| crystal | space group | case | theory | result |
|---|---|---|---|---|
| Cu16Cd7GeSi8Se24S8 | No. 8 | (111)-oriented surface | r²SCAN | surface energy 0.42 J/m² |
| CsCl-type FeSi | - | single germanium impurity atom | r²SCAN | heat of solution of Ge on Si's site 1.09 eV; heat of solution of Ge on Si's site at saturation 1.09 eV; change of volume by one atom of Ge on Si's site 3.1 Å³ |